Sc$_{2}$RuAl$_{4}$Ge$_{2}$ (#139) by r2SCAN meta-GGA -> mean interband ε2 from 800 to 2500 nm 24
La$_{2}$Zn$_{4}$GeSi$_{3}$ (#115) by r2SCAN meta-GGA -> mean interband ε2 from 800 to 2500 nm 34
Ta$_{3}$SiS$_{6}$ (#193) by r2SCAN meta-GGA -> mean interband ε2 from 800 to 2500 nm 4.0
Ba$_{5}$Au$_{2}$O$_{2}$ (#12) by r2SCAN+rVV10 -> mean interband ε2 from 800 to 2500 nm 19
TiVC$_{2}$ (#194) by r2SCAN meta-GGA -> mean interband ε2 from 800 to 2500 nm 22
SnSiP (#63) by r2SCAN+rVV10 -> mean interband ε2 from 800 to 2500 nm 8.8
SrMg4Rh2 (P42/mnm) by r2SCAN meta-GGA -> mean interband ε2 from 800 to 2500 nm 32
MgCo$_{2}$Al$_{9}$ (#191) by r2SCAN meta-GGA -> mean interband ε2 from 800 to 2500 nm 33
Ni$_{4}$Ge$_{3}$Si (#6) by r2SCAN meta-GGA -> mean interband ε2 from 800 to 2500 nm 20
Ag$_{4}$AuF (#123) by r2SCAN meta-GGA -> mean interband ε2 from 800 to 2500 nm 8.1
Ba$_{2}$Au$_{3}$InSb$_{4}$ (#115) by r2SCAN+rVV10 -> mean interband ε2 from 800 to 2500 nm 17
YRh$_{2}$PtB (#123) by r2SCAN meta-GGA -> mean interband ε2 from 800 to 2500 nm 21
Ca$_{4}$TlPbN$_{2}$ (#38) by r2SCAN meta-GGA -> mean interband ε2 from 800 to 2500 nm 7.5
TiRu$_{3}$Be$_{8}$ (#156) by r2SCAN meta-GGA -> mean interband ε2 from 800 to 2500 nm 38
Nb$_{3}$AlC$_{2}$ (#194) by r2SCAN meta-GGA -> mean interband ε2 from 800 to 2500 nm 31
La2Ni4Ge3Sb (P-4m2) by r2SCAN meta-GGA -> mean interband ε2 from 800 to 2500 nm 27
HfZr$_{3}$Sb$_{4}$ (#156) by r2SCAN meta-GGA -> mean interband ε2 from 800 to 2500 nm 35
TiGaAl (#141) by r2SCAN meta-GGA -> mean interband ε2 from 800 to 2500 nm 36
Zr$_{2}$RhZn$_{2}$In$_{6}$ (#123) by r2SCAN meta-GGA -> mean interband ε2 from 800 to 2500 nm 24
La$_{2}$C (#64) by r2SCAN+rVV10 -> mean interband ε2 from 800 to 2500 nm 21
LaYBi (#139) by r2SCAN+rVV10 -> mean interband ε2 from 800 to 2500 nm 24
ScPtCu (Cmcm) by r2SCAN meta-GGA -> mean interband ε2 from 800 to 2500 nm 18
Sr$_{2}$Cu$_{3}$AgAs$_{4}$ (#115) by r2SCAN meta-GGA -> mean interband ε2 from 800 to 2500 nm 18
Sr$_{2}$RhCu$_{3}$ (#69) by r2SCAN meta-GGA -> mean interband ε2 from 800 to 2500 nm 23
BaZn$_{3}$ (#194) by r2SCAN meta-GGA -> mean interband ε2 from 800 to 2500 nm 26
Zr$_{2}$TiC$_{2}$ (#12) by r2SCAN meta-GGA -> mean interband ε2 from 800 to 2500 nm 27
Zr$_{4}$O (#64) by r2SCAN meta-GGA -> mean interband ε2 from 800 to 2500 nm 35
CaNiSn$_{3}$ (#65) by r2SCAN meta-GGA -> mean interband ε2 from 800 to 2500 nm 23
Sc$_{3}$Cu$_{2}$Ga$_{7}$ (#166) by r2SCAN meta-GGA -> mean interband ε2 from 800 to 2500 nm 29
Sr$_{3}$Pd$_{2}$Bi$_{3}$ (#63) by r2SCAN+rVV10 -> mean interband ε2 from 800 to 2500 nm 15
LaAcNi$_{2}$Sb$_{2}$ (#164) by r2SCAN meta-GGA -> mean interband ε2 from 800 to 2500 nm 18
VCrRhPt (#119) by r2SCAN meta-GGA -> mean interband ε2 from 800 to 2500 nm 47